DFT results

| Crystal | Theory | Remark | Result |
|---|---|---|---|
| film of Cu(111) [Fm3̄m] on AgAlS₂(101) [I4̄2d] | r2SCAN+rVV10 | - | shortest interatomic distance across the interface 2.29 Å; potential step due to the interface dipole 0.150 eV |
| P-3m1 HfS2(0001) on P42/ncm AuI(001) | r2SCAN+rVV10 | - | ideal work of separation (W_sep) 0.229 J m-2; shortest interatomic distance across the interface 3.60 Å; potential step due to the interface dipole 0.341 eV |
| film of Al(110) [Fm3̄m] on Na₂PtO₂(001) [Immm], lattice match 2 | r2SCAN+rVV10 | - | shortest interatomic distance across the interface 1.92 Å; potential step due to the interface dipole 2.99 eV |
| film of NbO(110) [Pm3̄m] on AgInS₂(101) [I4̄2d] | r2SCAN+rVV10 | - | shortest interatomic distance across the interface 2.38 Å; potential step due to the interface dipole -2.80 eV |
| TaB₂(0001) [P6/mmm]/PbO(100) [Pbcm] contact | r2SCAN+rVV10 with HSE06 band edges | this method failed a lab check: a barrier's change between two metals on one substrate | Φ_Bn 0.608 eV; Φ_Bp 2.29 eV |
| Au(111) on Ca-ended CaSnO3(010) (orthorhombic perovskite structure) | r2SCAN+rVV10 | - | equilibrium interface separation d_eq 2.63 Å |
| HfS₃/HfSSe heterobilayer | r2SCAN+rVV10 with HSE06 band edges | - | CBM of HfS₃ relative to HfSSe 0.148 eV |
| film of In₂S₃(001) [I4₁/amd] on CdO(100) [Fm3̄m] | r2SCAN+rVV10 | - | ideal work of separation (W_sep) 0.743 J m-2; shortest interatomic distance across the interface 2.30 Å; potential step due to the interface dipole 1.42 eV |